{"formula": "tellurium", "sg": "P3_121", "case": "+1.5% shear strain between [0001] and [1-100]", "xc": "LDA", "remark": "doubtful: it relaxed to a cell whose proportions differ from the given one's by over 8%", "lowest q = 0 optical phonon frequency ν_opt (minus sign if imaginary) [1/cm]": 80.76}